Simulation summary

Calculations on RbPt4O8 (space group No. 166) with r2SCAN meta-GGA yield a mean Bader charge on rubidium atoms of 0.92 e, a mean Bader charge on platinum atoms of 1.49 e and a mean Bader charge on oxygen atoms of -0.86 e.
Calculations on Y10Sb3Te3 (space group No. 189) with r²SCAN+rVV10 yield an orbital-resolved DOS at E_F for Y 4d (eV⁻¹ per Y atom) of 0.63, an orbital-resolved DOS at E_F for Sb 5s (eV⁻¹ per Sb atom) of 0.004, an orbital-resolved DOS at E_F for Sb 5p (eV⁻¹ per Sb atom) of 0.071, an orbital-resolved DOS at E_F for Te 5s (eV⁻¹ per Te atom) of 0.005 and an orbital-resolved DOS at E_F for Te 5p (eV⁻¹ per Te atom) of 0.061.
Calculations on KCuZnF6 (space group No. 74) with r²SCAN shifted to the HSE06 gap yield a n(0) of 1.66, an ε_inf of 2.74, a RI at 589 nm of 1.76, a birefringence Δn at long wavelengths of 0.029, a Δn(589 nm) of 0.033 and a direct optical absorption onset E_onset at 1 μm⁻¹ of 2.84 eV.
Calculations on CsCeIn2Br6 (space group No. 146) with HSE06 hybrid DFT yield a theoretical direct band gap of 3.67 eV.